DFT results

Task: estimate the HSE06 hybrid DFT result for Al4NiTi (F222, #22).
Answer: density of states within about 0.4 eV of the Fermi level 0.496 states/eV per atom

Task: estimate the HSE06 hybrid DFT result for Ni7PtSn8 (P-3m1, #164).
Answer: density of states within about 0.4 eV of the Fermi level 0.343 states/eV per atom

Task: estimate the DFT (PBEsol) result for Ga3Mg2Ni (R-3m, #166).
Answer: density of states within about 0.4 eV of the Fermi level 0.355 states/eV per atom and highest zone-centre vibration of the computed cell 285.9 cm⁻¹

Task: estimate the DFT (PBEsol) result for FeAl5 (P-62m) (spins ferromagnetic).
Answer: density of states within about 0.4 eV of the Fermi level 0.496 states/eV per atom and largest spin moment on one atom 0.000 μB

Q: What does r2SCAN-L give for Nb10Pb7 (P-31m, #162) ((0001) in-plane biaxial strain of -2.4%, no out-of-plane cell relaxation)?
A: The density of states within about 0.4 eV of the Fermi level is 0.642 states/eV per atom.

Task: estimate the r2SCAN+rVV10 result for Fe3S2Sn (P6_3/mmc, #194).
Answer: density of states within about 0.4 eV of the Fermi level 0.653 states/eV per atom, spin polarisation near the Fermi level -67.33 %, largest spin moment on one atom 3.183 μB and orbital moment of the most magnetic element 0.061 μB

Q: What does PBEsol+SOC give for B2CoMn (Pmc2_1, #26) (under 6 GPa)?
A: The density of states within about 0.4 eV of the Fermi level is 0.746 states/eV per atom, the largest spin moment on one atom is 1.676 μB and the largest orbital moment on one atom, in size is 0.025 μB.

Task: estimate the HSE06 hybrid DFT result for Co2Nb (P6_3/mmc, #194).
Answer: density of states within about 0.4 eV of the Fermi level 0.437 states/eV per atom, spin polarisation near the Fermi level 9.36 % and largest spin moment on one atom 2.199 μB

Q: What does optB88-vdW give for Co3FeIn4Ti8 (P1, #1) (under 12 GPa)?
A: The density of states within about 0.4 eV of the Fermi level is 0.909 states/eV per atom.

Task: estimate the r2SCAN meta-GGA result for Cu4Pb5Y2 (I4/mmm, #139).
Answer: density of states within about 0.4 eV of the Fermi level 0.453 states/eV per atom

Q: What does rev-vdW-DF2 give for HfMo3Se2Te6 (P3m1, #156) (uniaxial ε_[0001] = +2.4%, ε⊥ = 0)?
A: The density of states within about 0.4 eV of the Fermi level is 0.289 states/eV per atom.

Q: What does HSE06 hybrid DFT give for As4MoNb (P2/m, #10)?
A: The density of states within about 0.4 eV of the Fermi level is 0.240 states/eV per atom.

Q: What does DFT (PBEsol) give for YMn2Co2 (I4/mmm) (-0.5% biaxial strain in the (110) plane) (remark: doubtful)?
A: The density of states within about 0.4 eV of the Fermi level is 0.959 states/eV per atom, the largest spin moment on one atom is 2.494 μB, the energy relative to the unstrained cell is 0.617 meV/atom and the mean in-plane stress, positive in tension is -1.157 GPa.

Q: What does MGGAC give for MnFe6Al5 (Cmmm)?
A: The density of states within about 0.4 eV of the Fermi level is 0.781 states/eV per atom, the spin polarisation near the Fermi level is -40.33 % and the largest spin moment on one atom is 2.801 μB.

Task: estimate the AM05 result for MnNb4Ru (Pmma, #51).
Answer: density of states within about 0.4 eV of the Fermi level 0.777 states/eV per atom

Q: What does HSE06 hybrid DFT give for Fe5Pb (P4/mmm) (no spin)?
A: The density of states within about 0.4 eV of the Fermi level is 1.040 states/eV per atom.

Q: What does r2SCAN meta-GGA give for In5Te6 (C2/m)?
A: The density of states within about 0.4 eV of the Fermi level is 0.296 states/eV per atom, the shear modulus (Hill average) is 21.81 GPa, the Young's modulus (Hill average) is 55.34 GPa, the Poisson's ratio (Hill average) is 0.269, the longitudinal speed of sound in a polycrystal is 3.258 km/s and the transverse speed of sound in a polycrystal is 1.832 km/s.

Task: estimate the HSE06 hybrid DFT result for Ni6Ti7 (R-3m, #166).
Answer: density of states within about 0.4 eV of the Fermi level 0.832 states/eV per atom

Q: What does r2SCAN+rVV10 give for CoNb5PtRu5 (Imm2, #44)?
A: The density of states within about 0.4 eV of the Fermi level is 0.855 states/eV per atom.

Task: estimate the r2SCAN meta-GGA result for paramontroseite O2V (Pnma, #62) (uniaxial [001] strain of -2%).
Answer: density of states within about 0.4 eV of the Fermi level 0.413 states/eV per atom, spin polarisation near the Fermi level 99.92 %, largest spin moment on one atom 0.847 μB, energy relative to the unstrained cell 1.152 meV/atom and uniaxial stress, positive in tension -1.695 GPa

Task: estimate the LAK result for CrNiPdPt (P2/m, #10) (+1.6% (010) biaxial strain).
Answer: density of states within about 0.4 eV of the Fermi level 0.756 states/eV per atom, spin polarisation near the Fermi level -13.40 % and largest spin moment on one atom 3.539 μB

Q: What does SCAN give for TaNbAu8Ag2 (P4/mmm) (+1.5% uniaxial strain along [001])?
A: The density of states within about 0.4 eV of the Fermi level is 0.429 states/eV per atom.

Q: What does PBEsol+SOC give for AgFe2Ga3 (P4/mmm, #123) (magnetic ordering: ferromagnetic)?
A: The density of states within about 0.4 eV of the Fermi level is 0.810 states/eV per atom, the largest spin moment on one atom is 0.427 μB and the largest orbital moment on one atom, in size is 0.031 μB.

Task: estimate the r2SCAN meta-GGA result for HfN6Zr5 (P-62m, #189) (at the lattice parameters of HfZr5O6).
Answer: density of states within about 0.4 eV of the Fermi level 0.448 states/eV per atom, shear modulus (Hill average) 88.32 GPa, Young's modulus (Hill average) 235.2 GPa, elastic constant C11 316.3 GPa, elastic constant C12 228.2 GPa and elastic constant C13 126.8 GPa

Task: estimate the WC result for B3Co6GeHf3Si2 (Fmm2, #42) (-1.5% (001) biaxial strain).
Answer: density of states within about 0.4 eV of the Fermi level 0.528 states/eV per atom

Task: estimate the rev-vdW-DF2 result for URuB4 (Cmmm) (+2% uniaxial strain along [001]).
Answer: density of states within about 0.4 eV of the Fermi level 0.991 states/eV per atom

Q: What does r2SCAN+rVV10+SOC give for HfTa2W8 (C2/m, #12)?
A: The density of states within about 0.4 eV of the Fermi level is 0.499 states/eV per atom.

Task: estimate the v2-sregTM result for Al3In3Rh2 (Pmc2_1, #26) (under 4 GPa).
Answer: density of states within about 0.4 eV of the Fermi level 0.351 states/eV per atom

Q: What does BEEF-vdW give for BaCd5Mg5Sr (Pmmm, #47)?
A: The density of states within about 0.4 eV of the Fermi level is 0.524 states/eV per atom.

Q: What does PBEsol+SOC give for NpSb2 (Cmce, #64)?
A: The density of states within about 0.4 eV of the Fermi level is 1.883 states/eV per atom, the largest spin moment on one atom is 3.223 μB and the largest orbital moment on one atom, in size is 3.291 μB.
In experiments on it, the ordered moment is 1.9 μB (LaSb2 type, for Np).

Task: estimate the DFT (PBEsol) result for W3Si5C8 (P3m1).
Answer: density of states within about 0.4 eV of the Fermi level 0.378 states/eV per atom

Q: What does HSE06 hybrid DFT give for Al7Nb2Ni2Ta (Cm, #8)?
A: The density of states within about 0.4 eV of the Fermi level is 0.375 states/eV per atom.